vanadium monoxide (VO) (space group Pmmn, #59), temperature: 300, mass of: O, mass: 40.0 / Boltzmann equation in the hybrid HSE06, with O's mass set to 40 / mean relative phonon linewidth at 300 K (BTE, HSE06, one element's mass changed): 0.39 % / wave-like tunneling fraction of κL at 300 K from the HSE06 Boltzmann transport equation with one element's atomic mass altered: 0.25 % / Γ_4ph/Γ_total of heat-carrying modes (300 K, BTE, HSE06, modified mass for one element): 13.9 % / MFP above which phonons carry half of the heat at 300 K (HSE06 Boltzmann transport, mass of one element altered): 39.6 nm